the gas-phase reaction BH2OC(CF3)(CHC(CF3)(O)) → BHOC(CF3)(CHC(CF3)(O)) + H by a collision-limit estimate on r2SCAN-D4//PBE0-D3(BJ) with Lindemann falloff (remark: not checked against measurements) → log k upper limit (base 10, k in s⁻¹) at 300 °C and 100 Pa N$_2$ -0.1
the gas-phase reaction Ni(acac)2 → Ni(CH3C(O)CHCO)(acac) + CH3, acac: acetylacetonate by a collision-limit estimate on CCSD(T)//PBE0-D3(BJ) with Lindemann falloff (remark: not checked against measurements; a ground state's spin is unsure) → log k upper limit (base 10, k in s⁻¹) at 300 °C and 100 Pa N$_2$ -8.0
gas-phase reaction Ir(EtCp)(CO)2 → Ir(CO)2 + EtCp by a collision-limit estimate on CCSD(T)//PBE0-D3(BJ) with Lindemann falloff (remark: not checked against measurements; spin-orbit coupling is treated only roughly) → log k upper limit (base 10, k in s⁻¹) at 300 °C and 100 Pa N$_2$ -16.8
gas-phase reaction CF2CCHC(CF2)OH → CF2CCC(CF2)OH + H by a collision-limit estimate on ωB97M(2)//PBE0-D3(BJ) with Lindemann falloff (remark: not checked against measurements) → log k upper limit (base 10, k in s⁻¹) at 300 °C and 100 Pa N$_2$ -17.0
the gas-phase reaction Al(CH2CHCH2)(C2H5)2 → Al(CH2CHCH2)(C2H5) + C2H5 by a collision-limit estimate on r2SCAN-D4//PBE0-D3(BJ) with Lindemann falloff (remark: not checked against measurements) → log k upper limit (base 10, k in s⁻¹) at 300 °C and 100 Pa N$_2$ -5.2
gas-phase reaction NiO → Ni + O by a collision-limit estimate on PBE0-D3(BJ) with Lindemann falloff (remark: not checked against measurements; a ground state's spin is unsure) → log k upper limit (base 10, k in s⁻¹) at 300 °C and 100 Pa N$_2$ -24.3
gas-phase reaction SiH3CH3 → SiH2CH3 + H by a collision-limit estimate on r2SCAN-D4//PBE0-D3(BJ) with Lindemann falloff (remark: not checked against measurements) → log k upper limit (base 10, k in s⁻¹) at 300 °C and 100 Pa N$_2$ -16.4
gas-phase reaction CF4 → CF3 + F by a collision-limit estimate on CCSD(T)//PBE0-D3(BJ) with Lindemann falloff (remark: not checked against measurements) → log k upper limit (base 10, k in s⁻¹) at 300 °C and 100 Pa N$_2$ -33.1